Compound & Symmetry & Theory & Largest altermagnetic band splitting [eV] & avg. altermagnetic splitting ΔE$_{avg}$ [eV] & Energy gain of the most stable altermagnetic configuration over the lowest non-altermagnetic one [meV per magnetic atom] \\
\hline
Y4MnFe3O12 & P21/c & r2SCAN & 0.47 & 0.175 & 11.3 \\